DFT results

process H2O + Cd(OH)(SeH)(H2O)2 → Cd(OH)2(H2O)2 + SeH2 in the aqueous phase, undissociated molecules at 1 mol/L in pure water, no explicit solvent
functional: PBE0-D3(BJ)/SMD//B3LYP-D4
remark: checked against only a few measurements
G(products) − G(reactants) at 25 °C: 94.0 kJ mol⁻¹

decomposition of the PH adsorbate to H and P adatoms on mixed Co/Si-terminated CoSi2(110)
functional: optB88-vdW//rev-vdW-DF2
remark: not checked against measurements
reaction energy E_rxn, non-interacting separate adsorbates: -0.39 eV

GaP (gallium(III) phosphide), substitutional Si impurity at the P site (Si_P), charge 0, spin 1/2, about Cs symmetry, nucleus: P with 4 Ga at 2.34 to 2.37 Å, 3.91 Å from the atom with the most spin
functional: DD-PBE0 on HSE06 geometries
remark: probably depends on the cell's size; sensitive to the k-mesh; the isotropic part lacks core polarization
³¹P Fermi contact hyperfine constant: 4.62 MHz
b(³¹P) (A∥ = a + 2b): 11.0 MHz

GaF3(01-12) at its fivefold site, reaction Ga(NH2)* + 2 F* → Ga vacancy + GaF2(NH2)(g) at a top Ga atom (originally bonded to 5 F), 2.01 nm² cell
functional: r2SCAN+rVV10
remark: not checked against measurements
etch product desorption energy: 5.39 eV